Computed values

DFT-LDA predicts that VMo8 [I4/mmm, #139] ((001) in-plane biaxial strain of +0.8%) has a N(E) within ~0.2 eV of EF of 0.560 states/eV per atom, a strain energy of 3.240 meV atom⁻¹ and a ⟨σ∥⟩ (tension positive) of 4.214 GPa.
optB88-vdW predicts that CrTa2CN2 [I4/mmm] has a N(E) within ~0.2 eV of EF of 0.364 states/eV per atom, a near-EF spin polarization of 2.37 % and a max. atomic spin moment ms of 1.705 Bohr magnetons.
DFT (PBEsol) predicts that PbHg2Te3 [P-3m1, #164] has a B0 of 53 GPa.
RPA@r2SCAN predicts that LaTi2B2 [I4/mmm, #139] has an E_form of -0.1 eV per atom.
MACE-MPA-0 (machine-learned potential) gives rock-salt scandium(III) nitride [Fm-3m, #225] (+1% biaxial strain in (001), no Poisson relaxation) a lowest zone-center optical phonon frequency (negative if imaginary) of 261.4 cm^-1.
DFT (PBEsol) gives pyrite-type GeN2 [Pa-3] (-0.5% biaxial strain in the (001) plane) a direction-averaged hole mass mh (harmonic mean) of 0.487 mₑ, a strain energy of 0.896 meV atom⁻¹ and a ⟨σ∥⟩ (tension positive) of -3.023 GPa.
mBEEF predicts that methane (CH4) [I-43m, #217] (at a pressure of 1 GPa) (remark: doubtful) has a direction-averaged hole mass mh (harmonic mean) of 1.773 mₑ.
TPSS predicts that WFe3 [P4/mmm, #123] has a net spin moment of 1.5 μB per atom.
r2SCAN+rVV10 gives MnTl12 [Im-3, #204] a volume per atom of 28 Å^3/atom.
DFT (PBEsol) predicts that Y3TiN [Pm-3m, #221] has a density ρ of 5.005 g cm⁻³ and an a-axis length of 4.777 Å.
DFT (PBEsol) gives Rb2NaFeH6 [P-3m1, #164] an E_form of -0.2 eV per atom.
HSE06 hybrid DFT gives Sr2Au2CoO2Se2 [I4/mmm, #139] a max. atomic spin moment ms of 2.632 Bohr magnetons.
r2SCAN meta-GGA gives Ti7Rh6 [R-3m, #166] a N(E) within ~0.4 eV of EF of 1.007 states/eV per atom.
r2SCAN+rVV10 gives V2S3Se [P3m1] (on the lattice of Cr2S3Se) a N(E) within ~0.2 eV of EF of 0.181 states/eV per atom, a near-EF spin polarization of -37.08 % and a max. atomic spin moment ms of 0.927 Bohr magnetons.
r2SCAN meta-GGA gives Hf5CrN6 [C2/m, #12] (remark: not the ground state; doubtful: the run may have ended in a false, metastable or unconverged electronic or spin state) a net spin moment of 0.0 μB per atom.
HSE06 hybrid DFT predicts that modified spinel zinc orthosilicate ((001) in-plane biaxial strain of -3%) has a calculated energy band gap of 4.3 eV. In the lab, unstrained Zn2SiO4 (willemite, R-3) shows a band gap of 5.4 eV.